With r2SCAN ΔSCF on r2SCAN+rVV10 geometries, we obtain for a surface Ga atom (bonded to 3 O, and to C of the adsorbate; 1.2 Å below the adsorbate-free surface's top heavy atom) beside reacted CF2 (split into CF (on Ga and O) and F (on Ga and Zn)) on pristine am-InGaZnO4 surface (coverage 0.86 per nm²) (remark: its lab check passed, but had no case like this; one small patch, and a learned potential made the glass; its calibration, in a metal, may not carry over; other products may be lower) a core-level Ga 2p3/2 binding energy (from the vacuum level of the adsorbate-free surface, calibrated to one measured line) of 1124.06 eV. With HSE06 ΔSCF on r2SCAN+rVV10 geometries, we obtain for a surface Ga atom (bonded to 3 N, and to O of the adsorbate; level with the adsorbate-free surface's top heavy atom) beside intact adsorbed acetic acid on bare GaN(10-10) (coverage 1.01 per nm²) (remark: its lab check passed, but had no case like this; its calibration, in a metal, may not carry over; at best metastable, as a reacted form is lower) a core-level Ga 2p3/2 binding energy (from the vacuum level of the adsorbate-free surface, calibrated to one measured line) of 1121.91 eV. With HSE06 ΔSCF on r2SCAN+rVV10 geometries, we obtain for a Ga atom (in C4H10Ga; bonded to 2 C, and to 2 O of the surface) of the adsorbed product of the step O-H* + GaEt3 → O-GaEt2* + C2H6 on hydroxylated α-Al2O3(0001) (15.3 bridging OH/nm²) (coverage 0.73 per nm²) (remark: its lab check passed, but had no case like this; its calibration, in a metal, may not carry over; the product may have lower forms) a core-level Ga 2p3/2 binding energy (from the vacuum level of the adsorbate-free surface, calibrated to one measured line) of 1120.73 eV. Calculations on a Ga atom (in C2H8GaHfO3; bonded to 2 O and 2 C) of the adsorbed product of the step Hf-O-H* + GaMe3 → Hf-O-GaMe2* + CH4 (earlier: HfCl4 binds at O-H and loses Cl as HCl, then H2O replaces the grafted group's Cl with OH, releasing HCl (three times)) on low-cristobalite SiO2 (101) facet terminated by single silanols at 4.9/nm² (coverage 0.61 per nm²) with HSE06 ΔSCF on r2SCAN+rVV10 geometries (remark: its lab check passed, but had no case like this; its calibration, in a metal, may not carry over; the product may have lower forms) yield a core-level Ga 2p3/2 binding energy (from the vacuum level of the adsorbate-free surface, calibrated to one measured line) of 1122.89 eV. Calculations on a Ga atom (in CH3Ga; bonded to C, and to 2 Ni and 2 Si of the surface) of reacted GaMe3 (split into CH3Ga (on Ni and Si) and 2 × CH3 (on Si)) on bare NiSi(010), in the setting Pnma, whose b is the shortest axis (coverage 0.89 per nm²) with r2SCAN ΔSCF on r2SCAN+rVV10 geometries (remark: its lab check passed, but had no case like this; the thin slab distorts; the surface is metastable, as it has a lower form; its calibration, in a metal, may not carry over; other products may be lower) yield a core-level Ga 2p3/2 binding energy (from the Fermi level, calibrated to one measured line) of 1116.17 eV. Calculations on a Ga atom (in CH3Ga; bonded to C, and to 4 Mo of the surface) of reacted GaMe3 (split into CH3Ga (on Mo) and 2 × CH3 (on Mo)) on bare Mo(110) slab (coverage 0.89 per nm²) with r2SCAN ΔSCF on r2SCAN+rVV10 geometries (remark: its lab check passed, but had no case like this; its calibration, in a metal, may not carry over; other products may be lower) yield a core-level Ga 2p3/2 binding energy (from the Fermi level, calibrated to one measured line) of 1115.79 eV. Calculations on a surface Ga atom (bonded to 6 O; 1.5 Å below the surface's top heavy atom; one of 4 alike) of bare (010) β-Ga2O3 with HSE06 ΔSCF on r2SCAN+rVV10 geometries (remark: its lab check passed, but had no case like this; the surface is metastable, as it has a lower form; its calibration, in a metal, may not carry over) yield a core-level Ga 2p3/2 binding energy (from the vacuum level, calibrated to one measured line) of 1123.21 eV. Calculations on a surface Ga atom (bonded to 3 As, and to Cl of the adsorbate; 0.3 Å below the adsorbate-free surface's top heavy atom) beside the adsorbed product of the step HfCl4 → HfCl3* + Cl* on bare GaAs(110) (coverage 0.74 per nm²) with PBEsol ΔSCF on r2SCAN+rVV10 geometries (remark: its lab check passed, but had no case like this; its calibration, in a metal, may not carry over; the product may have lower forms) yield a core-level Ga 2p3/2 binding energy (from the vacuum level of the adsorbate-free surface, calibrated to one measured line) of 1121.78 eV. Calculations on a Ga atom (in Cl2Ga; bonded to 2 Cl, and to 2 Ir of the surface) of reacted GaCl3 (split into Cl2Ga (on Ir) and Cl (on Ir)) on bare Ir(111) (coverage 0.98 per nm²) with PBEsol ΔSCF on r2SCAN+rVV10 geometries (remark: its lab check passed, but had no case like this; its calibration, in a metal, may not carry over; other products may be lower) yield a core-level Ga 2p3/2 binding energy (from the Fermi level, calibrated to one measured line) of 1116.45 eV. Calculations on a Ga atom (bonded to 3 N) of gaseous tris(dimethylamido)gallium (Ga(NMe2)3) (isolated molecule) with HSE06 ΔSCF on r2SCAN+rVV10 geometries (remark: its lab check passed, but lacked some of these elements; its calibration, in a metal, may not carry over) yield a core-level Ga 2p3/2 binding energy (from the vacuum level, calibrated to one measured line) of 1122.70 eV. With HSE06 ΔSCF on r2SCAN+rVV10 geometries, we obtain for a Ga atom (bonded to O and 2 C) of gaseous isopropoxodimethylgallium (GaMe2(OiPr)) (isolated molecule) (remark: its lab check passed, but lacked some of these elements; its calibration, in a metal, may not carry over) a core-level Ga 2p3/2 binding energy (from the vacuum level, calibrated to one measured line) of 1123.36 eV. Calculations on a Ga atom (bonded to 3 I) of gaseous gallium triiodide (GaI3) (isolated molecule) with RPBE ΔSCF on r2SCAN+rVV10 geometries (remark: its lab check passed, but lacked some of these elements; its calibration, in a metal, may not carry over) yield a core-level Ga 2p3/2 binding energy (from the vacuum level, calibrated to one measured line) of 1124.86 eV. Calculations on a Ga atom (in C2H6Ga; bonded to 2 C, and to 3 Ru of the surface) of the adsorbed product of the step GaMe3 → GaMe2* + Me* on bare Ru(0001) slab (coverage 0.99 per nm²) with RPBE ΔSCF on r2SCAN+rVV10 geometries (remark: its lab check passed, but had no case like this; its calibration, in a metal, may not carry over; the product may have lower forms) yield a core-level Ga 2p3/2 binding energy (from the Fermi level, calibrated to one measured line) of 1116.03 eV. Calculations on a Ga atom (in C4H10Ga; bonded to 2 C, and to 2 Si and 2 Ti of the surface) of reacted GaEt3 (split into C4H10Ga (on Si and Ti) and C2H5 (on Si and Ti)) on bare, unpassivated (001) surface of the C54 polymorph of TiSi2 (coverage 0.64 per nm²) with RPBE ΔSCF on r2SCAN+rVV10 geometries (remark: its lab check passed, but had no case like this; the thin slab distorts; the surface is metastable, as it has a lower form; its calibration, in a metal, may not carry over; other products may be lower) yield a core-level Ga 2p3/2 binding energy (from the Fermi level, calibrated to one measured line) of 1116.54 eV. Calculations on a Ga atom (in C4H10Ga; bonded to 2 C, and to 4 W of the surface) of reacted GaEt3 (split into C4H10Ga (on W) and C2H5 (on W)) on bare W(110) slab (coverage 0.88 per nm²) with PBEsol ΔSCF on r2SCAN+rVV10 geometries (remark: its lab check passed, but had no case like this; its calibration, in a metal, may not carry over; other products may be lower) yield a core-level Ga 2p3/2 binding energy (from the Fermi level, calibrated to one measured line) of 1116.06 eV. Calculations on a Ga atom (bonded to 3 C, and to N of the surface) of intact adsorbed GaMe3 on (0001)-oriented β-Si3N4 with surface concentrations of 6.0 × 10¹⁴ NH2/cm² and 6.0 × 10¹⁴ NH/cm² (coverage 0.67 per nm²) with r2SCAN ΔSCF on r2SCAN+rVV10 geometries (remark: its lab check passed, but had no case like this; its calibration, in a metal, may not carry over) yield a core-level Ga 2p3/2 binding energy (from the vacuum level of the adsorbate-free surface, calibrated to one measured line) of 1120.03 eV.